First-principles data

* RuH2(PF3)3···HI precursor complex on the gas-phase oxidative-addition pathway to RuH3I(PF3)3, spin singlet: ωB97X-D3(BJ) I-H distance (bond that the reaction breaks) 1.61 Å, I-H Mayer bond order (bond that the reaction breaks) 0.95, Ru-I distance (bond that the reaction forms) 2.69 Å, Ru-I Mayer bond order (bond that the reaction forms) 0.60, Ru-H distance (bond that the reaction forms) 3.45 Å, Ru-H Mayer bond order (bond that the reaction forms) 0.00